First-principles data

Within r²SCAN, P_Se (site 5 of 5) in SnGe5SSe5 (Pm, no. 6) (1-in-10 replacement) is found to have a substitutional energy of 0.88 eV.
Lu_Y in Y2RuNi (P4/mmm, no. 123) (1-in-16 replacement) was studied in HSE, where its density of electronic states g(E) within roughly 0.4 eV on either side of the Fermi level equals 0.331 states/eV per atom.
Within HSE, the (11-20) surface plane of TiNb3C3 (R3m, no. 160) (film 4.6 angstroms in thickness) (remark: doubtful: the k-mesh, or the interpolation on it, may be too coarse) is found to have a density of electronic states g(E) within roughly 0.2 eV on either side of the Fermi level of 0.411 states/eV per atom.
CoPdNi (P3m1) was studied in BEEF-vdW, where its density of electronic states g(E) within roughly 0.4 eV on either side of the Fermi level equals 1.225 states/eV per atom, its spin polarisation near the Fermi level equals -64.81 % and its largest on-site spin moment equals 1.838 Bohr magnetons.
Within HSE, the (100) surface of Sc5SiSe4 (I4/m) (17.1 Å film) is found to have an E_vac − EF of 2.87 eV.
Within optB88-vdW, Al substituting for Sn (site 4 of 4) in Sn4S6SeTe (P3m1) (1 in 16) is found to have a density of electronic states g(E) within roughly 0.4 eV on either side of the Fermi level of 0.217 states/eV per atom.
Within r2SCAN+SOC, the (10-10) surface plane of Y3PdZn3Si2 (P-62m, no. 189) (film 17.6 angstroms in thickness) is found to have a density of electronic states g(E) within roughly 0.2 eV on either side of the Fermi level of 0.421 states/eV per atom.
The (11-20) surface plane of K2CuIrH6 (P-3m1, no. 164) (film 8.4 angstroms in thickness) was studied in r²SCAN, where its ionization potential equals 3.40 eV.